compound  space group  system  functional  remark  result
ScGaAl2N4  #156  -  PBE  -  hole mass (harmonic mean over directions) 0.656 m_e; shear modulus (Hill average) 75.06 GPa; Young's modulus (Hill average) 196.0 GPa; elastic constant C11 299.6 GPa; elastic constant C12 108.6 GPa
W2MoO9  #65  at a pressure of 7.5 GPa  PBE  doubtful  hole mass (harmonic mean over directions) 1.868 m_e
tetragonal PbTiO3  P4mm  -  mBJ  -  hole mass (harmonic mean over directions) 0.574 m_e
elpasolite cesium lithium lanthanum chloride  -  +2.25% shear, axes [001] and [110]  r2SCAN  doubtful  hole mass (harmonic mean over directions) 1.875 m_e